ωB97X-D3(BJ) gives the gas-phase reaction Al(CH3CH(CH3)O)(CH3)2 + Si(OH)2(OSiH3)2 → Al(OSi(OH)(OSiH3)2)(CH3)2 + CH3CH(CH3)OH (second reactant: a molecular model of a geminal silanol; surface modeled: silica) (remark: the pair has a much lower bound form, so the molecule may stay on the site instead; the new group bends back onto the metal, which a surface may not allow) a reaction entropy at 298 K and 1 bar of -33.0 J/(mol K) and a zero-point contribution to the reaction enthalpy of 3.9 kJ/mol.

ωB97X-D3(BJ) predicts that the gas-phase protolysis AlHF2 + H2 → AlH2F + HF has a reaction entropy at 298 K and 1 bar of 19.5 J/(mol K) and a zero-point contribution to the reaction enthalpy of 7.5 kJ/mol.

ωB97X-D3(BJ) gives the gas-phase reaction Rh[MeC(NMe)2](CO)2 + Cl → Rh(CH3NC(CH3)NCH2)(CO)2 + HCl (Me-amd: N,N'-dimethylacetamidinate) a reaction entropy at 298 K and 1 bar of 15.2 J/(mol K) and a zero-point contribution to the reaction enthalpy of -14.7 kJ/mol.

ωB97X-D3(BJ) predicts that the homogeneous gas-phase protolytic reaction between HfI4 and H2O2 producing Hf(OOH)I3 and HI has a reaction entropy at 298 K and 1 bar of 5.9 J/(mol K) and a zero-point contribution to the reaction enthalpy of -11.3 kJ/mol.

ωB97X-D3(BJ) gives the gas-phase oxidative addition Rh(Me-amd)(CO)2 + H2O → RhH(Me-amd)(OH)(CO)2 (Me-amd: N,N'-dimethylacetamidinate) (remark: a species has a lower, rearranged form) a reaction entropy at 298 K and 1 bar of -153.8 J/(mol K) and a zero-point contribution to the reaction enthalpy of 3.8 kJ/mol.

ωB97X-D3(BJ) gives the homogeneous gas-phase protolytic reaction between SiCl2I2 and HI producing SiClI3 and HCl a reaction entropy at 298 K and 1 bar of -6.6 J/(mol K) and a zero-point contribution to the reaction enthalpy of 1.5 kJ/mol.

ωB97X-D3(BJ) predicts that the homogeneous gas-phase protolytic reaction between Ga(NH2)F2 and NH3 producing Ga(NH2)2F and HF has a reaction entropy at 298 K and 1 bar of 8.0 J/(mol K) and a zero-point contribution to the reaction enthalpy of -5.8 kJ/mol.

ωB97X-D3(BJ) predicts that the gas-phase protolysis Ir(acac)(CO)2 + CH3CH(CH3)OH → Ir(CH3CH(CH3)O)(CO)2 + Hacac (Hacac: acetylacetone (enol), acac: acetylacetonate) has a reaction entropy at 298 K and 1 bar of 32.3 J/(mol K) and a zero-point contribution to the reaction enthalpy of -1.9 kJ/mol.

ωB97X-D3(BJ) gives the gas-phase oxidative addition RhCl(CO)2 + H2S → RhH(SH)Cl(CO)2 a reaction entropy at 298 K and 1 bar of -153.4 J/(mol K) and a zero-point contribution to the reaction enthalpy of 7.9 kJ/mol.

ωB97X-D3(BJ) predicts that the gas-phase protolysis Al(C2H5)2F + HF → Al(C2H5)F2 + C2H6 has a reaction entropy at 298 K and 1 bar of 1.6 J/(mol K) and a zero-point contribution to the reaction enthalpy of 9.6 kJ/mol.